Simulation summary

A (11-20) slab of FeCo2Ni (space group No. 160) (3.7 Å thick) was studied in HSE06 hybrid DFT (remark: doubtful: the run may have ended in a false, metastable or unconverged electronic or spin state), where its WF equals 4.1 eV.
A (001) slab of Rb2ZrCl2I4 (space group No. 12) (6.4 Å thick) was studied in DFT (PBEsol), where its surface energy per unit area equals 0.0 J/m^2.